## Ge(110):H (1 H per top Ge), etch step (*Ge)(*GeH)2GeH + HF(g) + HF(g) → (*Ge)(*GeH)2GeF + HF(g) + H2(g) (HF replacing H, with a second HF as the proton's relay), supercell cross-section 1.36 nm²
HSE06-D3(BJ)//r2SCAN+rVV10 with a ωB97M-V cluster correction results
remark: r2SCAN+rVV10 missed its lab check on barriers
activation barrier (from the adsorbed state): 1.53 eV
transition-state energy (relative to the separated reactants): 1.10 eV
reverse barrier (from the adsorbed products): 1.88 eV

## bare Ru(0001), reaction RuO4 → RuO3* + O* at a full inhibitor layer of butylphosphonic acid (bound by BuPO3H2 → PC4H10O3* + ½ H2; 5.7 per nm²), less one molecule per cell,, 1.57 nm² cell, gas at 10 Pa
transition-state theory on rev-vdW-DF2//r2SCAN+rVV10 results
remark: not checked against measurements; from a constrained structure, not a true saddle; other bonds change too; the adsorbed precursor is ionized, so this holds only at about one per cell; the rate leaves out the wait in a deeper state, so may be far too fast; the reference layer relaxed to a lower form; the top may be a constrained point on the way into the layer; with estimated vibrations
log10 of the net rate per site in s⁻¹, ignoring competing reactions (150 °C): 4.3
log10 of the net rate per site in s⁻¹, ignoring competing reactions (250 °C): 4.3
log10 of the net rate per site in s⁻¹, ignoring competing reactions (350 °C): 4.2

## 6-cation-layer free-standing (0001) slab of hexagonal wurtzite ZnO (P63mc), (2×2) surface cell of 36 Å², Cl⁻ added to the positive face and H⁺ to the negative face, 2 of each
r2SCAN+rVV10 results
remark: not checked against measurements; rough
energy of a triplet state above the singlet: 2.7 eV

## gaseous SiH2ClBr, name: bromochlorosilane
ωB97X-D3(BJ) results
zero-point energy: 0.553 eV
lowest harmonic wavenumber: 156 cm-1
highest harmonic wavenumber: 2313 cm-1

## O-deficient, Eu-doped monoclinic HfO$_{2}$ (P21/c), 6.25% of cation sites holding Eu and 1.56% of O sites empty for charge neutrality, σ = 0, single SQS configuration, Hf$_{30}$Eu$_{2}$O$_{63}$
DFT-HSE06 results
remark: not checked against measurements
mean optical permittivity: 4.21

## 5-layer stack of WSe2 in AbA CaC BcB AbA BaB stacking, atomic planes listed from the bottom, A/B/C for anions and a/b/c for cations
rev-vdW-DF2 results
remark: not checked against measurements
lattice constant (fixed at the lone layer's): 3.299 Å
interlayer binding energy (per interface): 22.64 meV/Å²
electrostatic potential step (vacuum above minus below): 159.9 mV
out-of-plane 2D polarization (positive upward): 1.416 pC/m

## am-Ga$_{2}$O$_{3}$, Ga atom (bonded to 4 O; 3.50 Å from the defect) at interstitial H (charge -1; as H on metal; nearest metals Ga at 1.5 Å, Ga at 2.9 Å, Ga at 2.9 Å, Ga at 3.0 Å and Ga at 3.3 Å)
DFT-r2SCAN results
remark: not checked against measurements; a learned potential made the glass; usually not the lowest form at this charge; without the cell's charged background, about 0.2 eV higher per unit of positive charge; with the core hole its sign may differ
initial-state Ga 1s binding-energy shift (relative to its element's mean in the defect-free film): -0.29 eV
initial-state Ga 1s binding-energy shift (relative to the same atom without the defect): -0.24 eV

## the Σ15 (5-12)[11-2] symmetric tilt grain boundary in CsCl-type NiAl
DFT-r2SCAN results
remark: not checked against measurements
grain boundary energy: 1.268 J/m²
excess volume per area: 0.33 Å

## initially bare rutile SnO2(110), after adsorbing 7.0 HCl per nm², 1.29 nm² cell
r2SCAN+rVV10 results
remark: a rebuilt layer, which a real surface needn't reach; sensitive to the slab's thickness
mean Bader charge before the modification (surface O bonded to 1 H of the added atoms): -1.22 e
mean Bader charge after the modification (surface O bonded to 1 H of the added atoms): -1.29 e
mean length of the intact back bonds to Sn before the modification (surface O bonded to 1 H of the added atoms): 1.978 Å
mean length of the intact back bonds to Sn after the modification (surface O bonded to 1 H of the added atoms): 2.072 Å

## a-InGaZnO$_{4}$ at a low density of 5.24 g/cm³, H atom (neighbours Ga at 1.59 Å (which has 4 O); nearest O at 2.83 and 2.85 Å) at an O vacancy holding one H (charge 0; as H on metal; the missing O was bonded to 2 Ga and 1 Zn; nearest metals Ga at 1.8 Å, Ga at 2.0 Å, Zn at 2.3 Å, In at 3.4 Å and In at 3.9 Å)
LAK on r2SCAN geometries results
remark: a learned potential made the glass; it may ionize in a larger cell; this form is never the stable one in HSE06
net s spin on the atom (in its PAW sphere): 0.016 electrons

## dissociation of CBr$_{2}$I into CBrI and Br in the gas phase
B2GP-PLYP-D3(BJ)//ωB97X-D3(BJ) results
remark: not checked against measurements
bond dissociation energy at 0 K: 2.45 eV

## gas-phase reaction Sc(N(CH3)2)3 → Sc(CH3NCH2)(N(CH3)2) + HN(CH3)2
transition-state theory on ωB97M-V//PBE0-D3(BJ) with Lindemann falloff results
remark: this method missed its lab check on main-group rates; the saddle lies below the separated products
log10 of an upper bound on the rate constant in s⁻¹ (300 °C, in 100 Pa of N2): -3.2

## Mo(110) with one threefold-site O atom per two top-layer Mo atoms (2×1 periodicity), C atom (in C4H10Ga; bonded to 3 H and C; one of 2 alike) of reacted GaEt3 (split into C4H10Ga (on O) and C2H5 (on Mo)), adsorbate coverage of 0.89 per nm²
r2SCAN ΔSCF on r2SCAN+rVV10 geometries results
remark: its lab check passed, but had no case like this; other products may be lower; the hole is probably overscreened in this small cell
core-level C 1s binding energy (from the Fermi level, calibrated to one measured line): 284.90 eV

## In-Zn-O in the amorphous phase (In:Zn at. ratio 5:1), O atom (bonded to 3 In at 2.04 to 2.14 Å), non-defective cell, melt-quench realization 1
r2SCAN with semicore states results
remark: such values missed their lab check; a learned potential made the glass
quadrupole coupling C_Q of ¹⁷O: 4.70 MHz

## Ta4N5 [I4/m], Cu on N's site, the lowest of the inequivalent sites
optB86b-vdW on r2SCAN geometries results
remark: not checked against measurements
solution energy (against bulk Cu and N2): 3.75 eV

## polar orthorhombic (Pca21) ZrO2 with Mg on 3.12% of the cation sites and compensating vacancies on 1.56% of the O sites, (111) film at -1% biaxial strain, one quasi-random Zr31MgO63 cell, uniform polarization reversal with the polar and spacer layers swapping roles
DFT-r2SCAN results
remark: not checked against measurements
switching barrier: 40.3 meV per formula unit
energy of the reversed state relative to the start, with the dopants left in place: 22.5 meV per formula unit
spontaneous polarization (half the charge switched along c): 49.4 μC/cm²

## cubic Au [Fm$\bar{3}$m], freestanding 1.24-nm-thick (100)-oriented thin film, number of atomic layers N = 6
RPBE on rescaled r2SCAN geometries results
density of states at the Fermi level: 0.286 states/(eV atom)

## amorphous mixed oxide of indium, gallium and zinc in the atomic proportions 2:1:2, O atom (bonded to 1 Ga and 3 Zn; 3.01 Å from the defect) at interstitial H (charge +1; as a hydroxyl; nearest metals Ga at 2.3 Å, Ga at 2.5 Å, Zn at 2.7 Å, Ga at 3.3 Å and In at 3.3 Å)
DFT-r2SCAN results
remark: such values missed their lab check; a learned potential made the glass; includes a lasting rearrangement of the glass
quadrupole coupling C_Q of ¹⁷O: 2.56 MHz
field-gradient asymmetry η: 0.78

## Σ3 (110) twist grain boundary in fcc Al
RPBE results
remark: the same calculation in r2SCAN missed its lab check
grain boundary energy: 0.462 J/m²

## cubic Ru-Al compound RuAl [Pm$\bar{3}$m], silver at the aluminum position ($\mathrm{Ag_{Al}}$)
RPBE on r2SCAN geometries results
remark: not checked against measurements
solution energy (against bulk Ag and bulk Al): 3.34 eV

## (CH3)2NNH2 adsorbed on the N termination of epsilon-TaN(10-11)
rev-vdW-DF2 results
zero-point energy change on adsorption: 0.08 eV
net Bader charge on the adsorbate: 0.06 e
work function change on adsorption (one adsorbate per 1.12 nm²): -1.28 eV
highest harmonic wavenumber of the adsorbate: 3298 cm-1

## gaseous MoEtCl3⁺, doublet, rearranged, cation of: trichloro(ethyl)molybdenum
ωB97X-D3(BJ) results
Hirshfeld charge on the Mo atom: 0.76 e
least positive Hirshfeld charge on one Cl atom: -0.01 e
most positive Hirshfeld charge on one Cl atom: 0.02 e
Hirshfeld spin population on the Mo atom: 0.77
lowest Hirshfeld spin population on one Cl atom: 0.05
highest Hirshfeld spin population on one Cl atom: 0.08

## amorphous Ta$_{2}$O$_{5}$ surface with an OH density of 4.7 nm⁻², reaction O-H* + Ru(tmm)(CO)3 → O-Ru(CO)3(tmm·H)* (Ru(tmm)(CO)3 = tricarbonyl(trimethylenemethane)ruthenium) at a full inhibitor layer of aniline (bound by aniline + OH* → C6H6N* + H2O; 3.9 per nm²), less one molecule per cell,, simulation cell cross-section 1.27 nm²
r2SCAN+rVV10 results
remark: one patch of a glass that a learned potential made; the slab has a lower form
Bader charge of the reacting O atom at the transition state: -1.12 e
Bader charge of the reacting H atom at the transition state: 0.28 e
Bader charge of the reacting Ru atom at the transition state: 0.96 e
Bader charge of the reacting C atom at the transition state: -0.22 e

## hexagonal ReB$_{2}$
DFT-r2SCAN results
remark: not checked against measurements
Fermi surface area summed over both spins: 27.6 Å⁻²
mean Fermi velocity: 8.66 ×10⁵ m/s
density of states at the Fermi level: 0.200 states/(eV atom)

## gaseous ZrCl2Br⁺, singlet, cation of: bromodichlorozirconium
ωB97X-D3(BJ) results
harmonic wavenumber (mode 1 of 6 in ascending order): 79 cm-1
harmonic wavenumber (mode 2 of 6 in ascending order): 94 cm-1
harmonic wavenumber (mode 3 of 6 in ascending order): 109 cm-1
harmonic wavenumber (mode 4 of 6 in ascending order): 351 cm-1
harmonic wavenumber (mode 5 of 6 in ascending order): 473 cm-1
harmonic wavenumber (mode 6 of 6 in ascending order): 491 cm-1

## amorphous Si3N4 with 4.3 NH2 and 4.3 NH per nm², N atom (bonded to 2 H and N; donating an H bond to N) of intact adsorbed N2H4, coverage 0.86 per nm²
PBEsol ΔSCF on r2SCAN+rVV10 geometries results
remark: its lab check passed, but had no case like this; one small patch, and a learned potential made the glass; the surface is metastable, as it has a lower form
core-level N 1s binding energy (from the vacuum level of the adsorbate-free surface, calibrated to one measured line): 404.41 eV
core-level N 1s binding-energy shift (relative to the substrate's own line): 3.24 eV

## charge-compensated W-doped monoclinic Hf$_{0.5}$Zr$_{0.5}$O$_{2}$ (P21/c) with W on 6.25% of the metal sites and metal vacancies on 3.12% of the metal sites, σ = 0, single SQS configuration, Zr$_{15}$Hf$_{14}$W$_{2}$O$_{64}$
r2SCAN+rVV10 results
remark: not checked against measurements
calculated band gap (counting any defect levels): 2.86 eV

## gaseous OsH3, name: osmium trihydride
r2SCAN-D4//ωB97X-D3(BJ) results
remark: not checked against measurements
vertical ionization energy: 8.71 eV
adiabatic ionization energy: 8.54 eV
vertical electron affinity: 0.79 eV

## amorphous mixed oxide of indium, gallium and zinc in the atomic proportions 1:4:1, 12 Zn atoms, non-defective cell, melt-quench realization 2
LAK on r2SCAN geometries results
remark: such values missed their lab check; a learned potential made the glass
mean size of the quadrupole coupling C_Q of ⁶⁷Zn (over all): 18.8 MHz
mean size of the quadrupole coupling C_Q of ⁶⁷Zn (over the 7 bonded to 4 O): 22.2 MHz
mean size of the quadrupole coupling C_Q of ⁶⁷Zn (over the 5 bonded to 5 O): 14.0 MHz

## wurtzite-type CoO(0001) surface with a bridging OH coverage of 5.7 nm⁻² (model of the native oxide of Co), butylphosphonic acid adsorbed, simulation cell cross-section 1.40 nm²
r2SCAN+rVV10 results
remark: not checked against measurements
molecular adsorption energy (negative if bound): -2.22 eV

## XeF$_{2}$ on low-cristobalite SiO$_{2}$(101) with OSiMe3 and OH densities of 2.4 and 2.4 per nm², respectively, coverage 0.61 per nm², reacted: split into Xe (unbound), F (on Si) and CH3F (with CH3 from the surface, unbound), 2 Xe-F bonds opened
rev-vdW-DF2//r2SCAN+rVV10 results
remark: not checked against measurements; one of several forms of this termination; other products may be lower
reactive adsorption energy from the gas (negative if exothermic): -4.99 eV

## *WOF → *WO + *F on t-WSi$_{2}$(112) (tetragonal phase, Si-terminated)
r2SCAN+rVV10//rev-vdW-DF2 results
remark: the same calculation in rev-vdW-DF2 missed its lab check
activation barrier from the adsorbed reactant: 0.94 eV